1. solid Sn(C5H8NS2)(tBu)2Cl (C5H8NS2 has SMILES S=C([S-])N1CCCC1), molecular crystal, space group P21/c, 8 formula units per primitive cell, an ordered model of a disordered crystal: rev-vdW-DF2 mean bond length ⟨d(Sn–Cl)⟩ 2.519 Å, mean bond length ⟨d(Sn–S)⟩ 2.685 Å, mean bond length ⟨d(Sn–C)⟩ 2.234 Å, min. intermol. H-H dist. 2.13 Å, closest intermolecular C···H contact 2.76 Å, closest intermolecular S···C contact 3.46 Å